Computed values

With r²SCAN, we obtain for YPb (I4_1/amd) a cell volume per atom of 29 Å³ per atom.

Calculations on Ca6Y7Sb3O24 (P-1) with HSE yield a calculated smallest direct band-gap energy E_g,dir of 5.21 eV.

Calculations on LaCuSiS4 (Ama2) with r²SCAN yield a net magnetic moment μ of 0.0 Bohr magnetons per atom.

Calculations on MnP-type nickel monosilicide (Pnma) with derived from the RPA on formation and cohesion (on PBEsol's orbitals) yield a mass-specific heat of formation −ΔH_f/m from the RPA of 0.907 kJ/g.